Calculated properties

[BEEF-vdW] YCu4 (No. 139): density of states within about 0.2 eV of the Fermi level = 0.430 states/eV per atom
[HSE06] (110)-oriented Mg4In5Ga surface (No. 123), 9.1-Å-thick slab: density of states within about 0.2 eV of the Fermi level = 0.378 states/eV per atom
[SOGGA] (100)-oriented IrGe surface (No. 62), 11.1-Å-thick slab (remark: doubtful): density of states within about 0.2 eV of the Fermi level = 0.549 states/eV per atom
[r²SCAN] NiAgAl2 (P4/mmm), (110) surface, 6.1 Å film (remark: doubtful): density of states within about 0.2 eV of the Fermi level = 0.218 states/eV per atom
[PBEsol] (110)-oriented ZrPdIn2 surface (No. 123), 9.1-Å-thick slab: density of states within about 0.2 eV of the Fermi level = 0.629 states/eV per atom
[HSE06] (110)-oriented Sc8C2O surface (No. 12), 5.6-Å-thick slab: density of states within about 0.2 eV of the Fermi level = 0.692 states/eV per atom
[vdW-DF-cx] (110)-oriented PdNiZnIn surface (No. 216), 8.7-Å-thick slab: density of states within about 0.2 eV of the Fermi level = 0.508 states/eV per atom
[r²SCAN] (11-20)-oriented In3PSb2 surface (No. 164), 4.0-Å-thick slab: density of states within about 0.2 eV of the Fermi level = 0.075 states/eV per atom